Calculated properties

| Crystal | Space group | Case | Theory | Result |
|---|---|---|---|---|
| Mo | Im-3m | randomly placed Cu atoms on Mo sites, 3.0 per 100 lattice sites | PBEsol | shortest Cu–Cu distance 2.59 Å; d_min(Cu–Mo) 2.67 Å; shortest Mo–Mo distance 2.63 Å |
| Al3Sc | Pm-3m | randomly distributed substitutional Cu on Al sites, 5.8 per 100 lattice sites, or 8% of the Al sites | PBEsol | shortest Cu–Cu distance 2.87 Å; d_min(Cu–Sc) 2.83 Å; d_min(Cu–Al) 2.65 Å; shortest Sc–Sc distance 3.98 Å; d_min(Sc–Al) 2.79 Å; shortest Al–Al distance 2.74 Å |